Computed values

G0W0@HSE06 gives La3CuO2S3 in Pnma (geometry: r2SCAN) a theoretical least direct gap of 2.32 eV.

r²SCAN with HSE06 band edges predicts that the V_O defect in WO3 in P-421m (crystallographic site 4e, x/a = 0.24, y/b = 0.74, z/c = 0.51) (remark: further charges may be stable; The perfect crystal gains by a distortion that a defect or a carrier set off in another calculation, so it is probably unstable at 0 K, and these numbers are for the undistorted form) has a transition level above valence band (+2/+1) of 2.44 eV and a transition level above valence band (+1/0) of 2.47 eV.